Calculated properties

Calculations on gaseous BMe3(NMe3)⁺ (doublet, cation of: trimethyl(trimethylamine)boron) with ωB97X-D3(BJ) yield a largest C–B–N bond angle of 115 °.